Computed values

At the PBEsol level, hafnium replacing scandium in B2 ScAl (1/16 substitution) shows an average DOS within approximately ±0.4 eV of the Fermi level of 0.513 states/eV per atom.